Calculated properties

With PBE+U, we obtain for V2Rb2Cs4O7 (P2_1/c) a lattice constant a of 7.160 Å, a lattice constant b of 9.897 Å, a lattice constant c of 12.31 Å and a β of the conventional cell of 123.9 °. With DFT (PBE), we obtain for MgNiO2 (C2/m) (remark: doubtful) a lattice constant a of 15.49 Å, a lattice constant b of 2.994 Å, a lattice constant c of 5.145 Å, a density of 5.083 g/cm³, a mean distance to the nearest neighbour of 2.097 Å and a β of the conventional cell of 109.2 °. With PBE+D3(BJ), we obtain for SnVS4 (P-3m1) a lattice constant a of 3.476 Å, a lattice constant c of 11.24 Å, a density of 4.204 g/cm³, a mean distance to the nearest neighbour of 2.471 Å, a shortest distance from V to its first shell of neighbours of 2.412 Å and a longest distance from V to its first shell of neighbours of 2.412 Å. Calculations on Cd5S3Se2 (R3m) with DFT (r2SCAN) yield a lattice constant a of 4.226 Å, a lattice constant c of 51.84 Å, a density of 5.071 g/cm³, a mean distance to the nearest neighbour of 2.566 Å, a shortest distance from Cd to its first shell of neighbours of 2.542 Å and a longest distance from Cd to its first shell of neighbours of 2.654 Å. Experiment gives unstrained Ni2SiO4 (spinel, Fd-3m) a = 8.042 Å (X-ray powder diffraction) and a density of 5.346 g/cm³ (from X-ray cell). With DFT (PBEsol), we obtain for nickel orthosilicate spinel (-2.4% biaxial strain in the (111) plane) a lattice constant a of 7.962 Å, a density of 5.523 g/cm³, a mean distance to the nearest neighbour of 1.760 Å, a shortest distance from Si to its first shell of neighbours of 1.656 Å, a longest distance from Si to its first shell of neighbours of 1.659 Å and a strain normal to the (111) plane of 2.481 %. Experiment gives Ni3S4 (Fd-3m) a = 9.48 Å and a density of 4.77 g/cm³ (polydymite). Calculations on polydymite (trinickel tetrasulfide) with DFT (r2SCAN) yield a lattice constant a of 9.392 Å, a density of 4.880 g/cm³, a mean distance to the nearest neighbour of 2.197 Å, a shortest distance from S to its first shell of neighbours of 2.167 Å and a longest distance from S to its first shell of neighbours of 2.273 Å. With PBE+U, we obtain for RuRe3Eu2 (P6_3/mmc) a lattice constant a of 5.353 Å and a lattice constant c of 9.326 Å. When ZrN (B1, Fm-3m) is measured, the density is 7.369 g/cm³ (calculated from X-ray lattice constant). With DFT (PBE), we obtain for ZrN (zirconium nitride) (P6_3/mmc) a lattice constant a of 3.196 Å, a lattice constant c of 5.500 Å, a density of 7.181 g/cm³, a mean distance to the nearest neighbour of 2.301 Å and a shortest distance from Zr to another atom of 2.301 Å. With DFT (PBEsol), we obtain for Li6CoMnN4 (I222) (-0.75% biaxial strain in the (001) plane) (remark: doubtful) a lattice constant a of 4.596 Å, a lattice constant b of 4.716 Å, a lattice constant c of 9.399 Å, a density of 3.449 g/cm³, a mean distance to the nearest neighbour of 1.953 Å and a shortest distance from Li to its first shell of neighbours of 2.002 Å. With DFT (PBE), we obtain for Ta2Mn2O7 (Fd-3m) (spins alternating (001) planes) a lattice constant a of 10.34 Å, a density of 7.006 g/cm³ and a mean distance to the nearest neighbour of 2.047 Å. With DFT (PBE), we obtain for Ta5P6 (P6_3/mcm) a lattice constant a of 6.043 Å, a lattice constant c of 11.76 Å, a density of 9.738 g/cm³ and a mean distance to the nearest neighbour of 2.508 Å. With DFT (PBE), we obtain for ZnCuO2 (P-4m2) a lattice constant a of 3.196 Å, a lattice constant c of 4.717 Å, a density of 5.545 g/cm³ and a mean distance to the nearest neighbour of 1.985 Å.